Calculated properties

Q: What does PBE0-D3(BJ) give for the gas-phase reaction V(tBu)Cl3 → VCl3 + tBu?
A: The r(V-C), leaving ligand, reactant geometry is 1.986 angstrom, the sum of Wiberg-Mayer bond orders to the leaving ligand is 0.81, the relaxed force constant of the cleaved bond, before cleavage is 198 N/m, the atoms-in-molecules (AIM) charge on the leaving ligand in the reactant is -0.08 e and the electronic dissociation energy to frozen fragments is 209 kJ/mol.

Q: What does PBE0-D3(BJ) give for the gas-phase reaction V(vinyl)4 → V(vinyl)3 + vinyl?
A: The r(V-C), leaving ligand, reactant geometry is 1.998 angstrom, the sum of Wiberg-Mayer bond orders to the leaving ligand is 0.86, the relaxed force constant of the cleaved bond, before cleavage is 217 N/m, the atoms-in-molecules (AIM) charge on the leaving ligand in the reactant is -0.44 e and the electronic dissociation energy to frozen fragments is 287 kJ/mol.